Computed values

[r2SCAN] Y2Ir3GaSi4 (P-4m2, no. 115), neutral Si vacancy (site 3 of 3), 30-atom cell (remark: doubtful: the average over energy may be far from the value at the Fermi level itself, and can even change the other way): N(E) within ~0.4 eV of E_F = 0.462 states/eV per atom
[r2SCAN-L] triplatinum tetroxide (Pm-3n, no. 223): N(E) within ~0.4 eV of E_F = 0.691 states/eV per atom
[LDA] Y2Ni3TlGe4 (P-4m2, no. 115): N(E) within ~0.4 eV of E_F = 0.390 states/eV per atom
[HSE06] Y2Au2Pb (P42/mnm, no. 136): N(E) within ~0.4 eV of E_F = 0.366 states/eV per atom
[vdW-DF-cx] Zr3AlN (Cmcm, no. 63), W dopant on a Zr site (15-fold site), 1 in 18: N(E) within ~0.4 eV of E_F = 0.578 states/eV per atom
[HSE06] AgCu2Ga2 (P4/mbm, no. 127), Pt dopant on a Cu site, 1 in 12: N(E) within ~0.4 eV of E_F = 0.180 states/eV per atom
[LDA] WHfTe3S (Cm, no. 8): N(E) within ~0.4 eV of E_F = 0.602 states/eV per atom
[HSE06] Cu4Zn3 (R-3, no. 148), Al dopant on a Zn site, 16.7% Al: N(E) within ~0.4 eV of E_F = 0.208 states/eV per atom